Simulation summary

[PBEsol on r2SCAN geometries] NiAl (Pm-3m, No. 221), Mg diffusion by exchange with a vacancy, on Ni's site, paired with a vacancy of Ni, rich limits set by the pure elements or spontaneous vacancies, ignoring other compounds (remark: the same calculation in r2SCAN missed its lab check; an upper bound; diffusion in real samples may be far faster): activation energy of diffusion with equilibrium vacancies, Ni-rich = 3.71 eV, activation energy of diffusion with equilibrium vacancies, Al-rich = 2.60 eV
[PBEsol on r2SCAN geometries] TiAl3 (I4/mmm, No. 139), Zr diffusion by exchange with a vacancy, on Al's site, paired with a vacancy of Al, rich limits set by the pure elements or spontaneous vacancies, ignoring other compounds (remark: the same calculation in r2SCAN missed its lab check; an upper bound; diffusion in real samples may be far faster): activation energy of diffusion with equilibrium vacancies, Ti-rich = 3.02 eV, activation energy of diffusion with equilibrium vacancies, Al-rich = 3.56 eV